Computed values

## Mg5Zn (R32)
PET-OMAD-S (machine-learned potential) results
volume: 21 Å³/atom